crystal; space group; method; calculated bandgap energy [eV]
triclinic Cs2P4S11; P1; HSE; 2.48